First-principles data

Calculations on TiIrZn in Cmcm with r2SCAN yield a number of electrons in occupied 3d states per Ti atom of 2.9, a band center ε_3d − EF of occupied Ti states of -2.17 eV, a number of electrons in occupied 5d states per Ir atom of 8.2, a band center ε_5d − EF of occupied Ir states of -3.10 eV, a number of electrons in occupied 3d states per Zn atom of 9.9 and a band center ε_3d − EF of occupied Zn states of -7.58 eV. Calculations on Sc4SnSbO in Cmcm with r2SCAN yield a number of electrons in occupied 3d states per Sc atom of 1.8, a band center ε_3d − EF of occupied Sc states of -2.20 eV, a number of electrons in occupied 5s states per Sn atom of 1.4, a band center ε_5s − EF of occupied Sn states of -7.97 eV, a number of electrons in occupied 5p states per Sn atom of 3.5 and a band center ε_5p − EF of occupied Sn states of -2.42 eV. Calculations on Cs4Au6Se5 in P31m with r2SCAN+rVV10 yield a number of electrons in occupied 5p states per Cs atom of 6.0, a centre of gravity of the occupied Cs 5p states with respect to the top of the valence band of -8.19 eV, a number of electrons in occupied 5d states per Au atom of 9.6, a centre of gravity of the occupied Au 5d states with respect to the top of the valence band of -3.01 eV, a number of electrons in occupied 4p states per Se atom of 4.8 and a centre of gravity of the occupied Se 4p states with respect to the top of the valence band of -2.30 eV. With r2SCAN, we obtain for Ba2Sc2O5 in Pbam a number of electrons in occupied 5p states per Ba atom of 5.9, a centre of gravity of the occupied Ba 5p states with respect to the top of the valence band of -10.71 eV, a number of electrons in occupied 3d states per Sc atom of 1.3, a centre of gravity of the occupied Sc 3d states with respect to the top of the valence band of -2.11 eV, a number of electrons in occupied 2p states per O atom of 5.2 and a centre of gravity of the occupied O 2p states with respect to the top of the valence band of -1.63 eV. Calculations on stillwellite-type LaSiBO5 in P3121 with r2SCAN yield a number of electrons in occupied 2p states per B atom of 1.0, a centre of gravity of the occupied B 2p states with respect to the top of the valence band of -6.14 eV, a number of electrons in occupied 2p states per O atom of 5.0 and a centre of gravity of the occupied O 2p states with respect to the top of the valence band of -3.02 eV. Calculations on Cs2TlGeCl5 in Cmc21 with r2SCAN+rVV10 yield a number of electrons in occupied 5p states per Cs atom of 6.0, a centre of gravity of the occupied Cs 5p states with respect to the top of the valence band of -7.29 eV, a number of electrons in occupied 6s states per Tl atom of 1.9, a centre of gravity of the occupied Tl 6s states with respect to the top of the valence band of -3.85 eV, a number of electrons in occupied 6p states per Tl atom of 0.8 and a number of electrons in occupied 4s states per Ge atom of 1.9. Calculations on Ag10Si4O13 in P-1 with r2SCAN yield a number of electrons in occupied 4d states per Ag atom of 9.8, a centre of gravity of the occupied Ag 4d states with respect to the top of the valence band of -2.50 eV, a number of electrons in occupied 3p states per Si atom of 0.9, a centre of gravity of the occupied Si 3p states with respect to the top of the valence band of -5.54 eV, a number of electrons in occupied 2p states per O atom of 5.2 and a centre of gravity of the occupied O 2p states with respect to the top of the valence band of -4.00 eV. Calculations on Cs3CdBr6 in Cmc21 with r2SCAN+rVV10 yield a number of electrons in occupied 5p states per Cs atom of 6.0, a band center ε_5p − EF of occupied Cs states of -7.91 eV, a number of electrons in occupied 4d states per Cd atom of 10, a band center ε_4d − EF of occupied Cd states of -8.07 eV, a number of electrons in occupied 4p states per Br atom of 5.6 and a band center ε_4p − EF of occupied Br states of -2.17 eV. With r2SCAN, we obtain for YPdTeO6 in P-31c a number of electrons in occupied 4d states per Y atom of 1.0, a centre of gravity of the occupied Y 4d states with respect to the top of the valence band of -4.59 eV, a number of electrons in occupied 4d states per Pd atom of 8.2, a centre of gravity of the occupied Pd 4d states with respect to the top of the valence band of -3.63 eV, a number of electrons in occupied 5s states per Te atom of 0.7 and a centre of gravity of the occupied Te 5s states with respect to the top of the valence band of -10.79 eV. Calculations on K3NaTe2 in Ibam with r2SCAN+rVV10 yield a number of electrons in occupied 3p states per K atom of 6.0, a centre of gravity of the occupied K 3p states with respect to the top of the valence band of -13.67 eV, a number of electrons in occupied 5s states per Te atom of 1.8, a centre of gravity of the occupied Te 5s states with respect to the top of the valence band of -8.96 eV, a number of electrons in occupied 5p states per Te atom of 5.3 and a centre of gravity of the occupied Te 5p states with respect to the top of the valence band of -0.51 eV. Calculations on Rh2Ga13 in P-1 with r2SCAN yield a number of electrons in occupied 4d states per Rh atom of 8.4, a band center ε_4d − EF of occupied Rh states of -3.18 eV, a number of electrons in occupied 4s states per Ga atom of 1.1, a band center ε_4s − EF of occupied Ga states of -6.23 eV, a number of electrons in occupied 4p states per Ga atom of 1.9 and a band center ε_4p − EF of occupied Ga states of -4.19 eV. Calculations on Cs2Ca2NpO6 in C2/m with r2SCAN+U yield a number of electrons in occupied 2p states per O atom of 4.9 and a centre of gravity of the occupied O 2p states with respect to the top of the valence band of -1.57 eV.